DFT results

When a surface Si atom (bonded to 2 Si and 4 Ti, and to Si of the adsorbate; 0.1 Å above the adsorbate-free surface's top heavy atom; one of 2 alike) beside reacted SiH2I2 (split into SiH2 (on Si and Ti) and 2 × I (on Ti)) on bare C54-phase TiSi2(001) (areal coverage of 0.64 per square nanometer) is calculated with r²SCAN+rVV10 (remark: the thin slab distorts; the surface is metastable, as it has a lower form; other products may be lower), the shortest Si-Si bond distance is 2.59 Å, the longest Si-Si bond distance is 2.62 Å, the minimum bond distance r_min(Si–Ti) is 2.62 Å, the longest Si–Ti bond is 2.87 Å and the Si–Si_ads bond length is 2.31 Å.

When a surface Si atom (bonded to 3 Si, and to Ti of the adsorbate; 0.2 Å above the adsorbate-free surface's top heavy atom) beside the adsorbed product of the step Si-H* + Ti(NMe2)4 → Si-Ti(NMe2)3* + HNMe2 on H-terminated Si(100)-(2×1) (one H per dimer atom) (areal coverage of 0.85 per square nanometer) is calculated with r²SCAN+rVV10 (remark: the product may have lower forms), the shortest Si-Si bond distance is 2.38 Å, the longest Si-Si bond distance is 2.43 Å and the distance from surface Si to the bonded Ti atom of the adsorbate is 2.69 Å.